When the (11-20) surface of PdS (space group P63/mmc, #194) (9.0 Å thick film) is calculated with r2SCAN, the workfunction is 5.18 eV.
When the (1 0 0) surface of Y4CSn2 (space group I4/mmm, #139) (11.8 Å thick film) is calculated with SG4, the workfunction is 3.20 eV.
When the (1 0 0) surface of Au5BiS4 (space group P-1, #2) (4.0 Å thick film) is calculated with r2SCAN, the workfunction is 5.46 eV.
We ran MS-PBEl on the (0001) surface of CsMo3Te3 (space group P63/m, #176) (11.4 Å thick film) and found that its workfunction is 4.06 eV.
We ran r2SCAN+SOC on the (0 0 1) surface of Zr5Te4 (space group I4/m, #87) (5.7 Å thick film) and found that its workfunction is 3.65 eV.
When the (1 1 0) surface of YPdAuIn (space group F-43m, #216) (9.6 Å thick film) is calculated with PBEsol, the workfunction is 3.65 eV.
We ran PBEsol on the (0001) surface of NiCu2Sn4 (space group R-3m, #166) (8.8 Å thick film) and found that its workfunction is 4.07 eV.
When the (1 0 1) surface of Sr2Cu (space group I4/mcm, #140) (12.9 Å thick film) is calculated with rev-vdW-DF2, the workfunction is 2.56 eV.
When the (0001) surface of HfGe2 (space group P6222, #180) (16.3 Å thick film) is calculated with HSE06, the workfunction is 3.80 eV.
We ran PBEsol on the (11-20) surface of Pt2NiGe4 (space group R-3m, #166) (3.9 Å thick film) (remark: doubtful: the cells may differ in a second way, such as a distortion that only some of them made, so their differences needn't come from the stated change) and found that its workfunction is 4.59 eV.
When the (100) surface of La2NiGaSi2 (space group Imm2) (4.1 Å film) is calculated with r2SCAN, the workfunction is 2.65 eV.
When the (11-20) surface of ScPtNiGa (space group P-6m2, #187) (8.3 Å thick film) is calculated with HSE06, the workfunction is 4.28 eV.